Simulation summary

cubic BaCaO6SrW (F-43m, #216) by DFT-r2SCAN -> conduction-band effective mass 0.90 m_e
triclinic C16H22N2O20P4Zn3 (P-1, #2) by r2SCAN+rVV10 -> conduction-band effective mass 22.00 m_e